First-principles data

- the insertion of Ga(SH) into H3Si-GeH3: CCSD(T) at the basis limit activation barrier for insertion 119.96 kJ mol⁻¹, reaction energy ΔE -60.61 kJ mol⁻¹
- the insertion of SiH2 into H3C-SnH3: CCSD(T) at the basis limit activation barrier for insertion 17.44 kJ mol⁻¹, reaction energy ΔE -261.75 kJ mol⁻¹, S–T splitting of the inserting fragment 92.14 kJ mol⁻¹
- insertion N(NH₂) + H₃Si–SiH₃ → H₃Si–N(NH₂)–SiH₃: r²SCAN (PySCF) activation barrier for insertion -8.44 kJ mol⁻¹, reaction energy ΔE -280.81 kJ mol⁻¹, S–T splitting of the inserting fragment 33.61 kJ mol⁻¹
- the insertion of GeH(SiH3) into H3C-SiH3: OrbMol (a learned potential, on PBE0 structures) activation barrier for insertion 52.86 kJ mol⁻¹, reaction energy ΔE -156.71 kJ mol⁻¹, S–T splitting of the inserting fragment 61.32 kJ mol⁻¹
- the insertion of BCl into H3Si-SiH3: MP2 (PySCF) activation barrier for insertion 54.89 kJ mol⁻¹, reaction energy ΔE -228.59 kJ mol⁻¹, S–T splitting of the inserting fragment 217.95 kJ mol⁻¹
- insertion Al(CH₃) + H₃Si–SiH₃ → H₃Si–Al(CH₃)–SiH₃: CCSD(T) at the basis limit activation barrier for insertion 86.47 kJ mol⁻¹, reaction energy ΔE -110.28 kJ mol⁻¹, S–T splitting of the inserting fragment 205.22 kJ mol⁻¹
- insertion CHF + H₃C–SiH₃ → H₃C–CHF–SiH₃: CCSD(T) (Psi4, basis: jun-cc-pV(T+d)Z) activation barrier for insertion 20.36 kJ mol⁻¹, reaction energy ΔE -319.82 kJ mol⁻¹, S–T splitting of the inserting fragment 60.34 kJ mol⁻¹
- the insertion of SiH(OH) into H3Si-SnH3: OrbMol (a learned potential, on PBE0 structures) activation barrier for insertion 31.93 kJ mol⁻¹, reaction energy ΔE -154.43 kJ mol⁻¹, S–T splitting of the inserting fragment 178.46 kJ mol⁻¹